DFT results

The reaction PH2C(CH3)3(g) → PHC(CH3)3* + H* (dissociative adsorption; PHC(CH3)3 goes to the Al atom and H to the As atom) at two bonded surface atoms (bare Al and bare As) on clean AlAs(110) slab (1.36 nm² cell) was studied in r2SCAN+rVV10 (remark: charges from the smooth valence density), where its Bader charge of the reacting As atom at the transition state equals -1.52 e, its Bader charge of the reacting Al atom at the transition state equals 1.99 e, its Bader charge of the reacting P atom at the transition state equals 0.31 e and its Bader charge of the reacting H atom at the transition state equals 0.01 e.
Within r2SCAN+rVV10, the reaction SiH3* → SiH2* + H* (decomposition of an adsorbed fragment; the group's H moves to a surface In atom that is two bonds from its site, and its Si atom bonds to a surface As atom that is bonded to its site) at two bonded surface atoms (In-SiH3 and As-H) on otherwise bare InAs(110) (1.57 nm² cell) is found to have a Bader charge of the reacting As atom at the transition state of -0.45 e, a Bader charge of the reacting Si atom at the transition state of 1.86 e and a Bader charge of the reacting H atom at the transition state of -0.53 e.